Calculated properties

When gaseous CF3OO (name: trifluoromethylperoxyl radical) is calculated with binary-encounter-Bethe (BEB) theory on G0W0 levels//ωB97X-D3(BJ) (remark: not checked against measurements), the total EI cross section (200 eV) is 7.08 Å², the total EI cross section (500 eV) is 4.73 Å² and the total EI cross section (1000 eV) is 3.03 Å².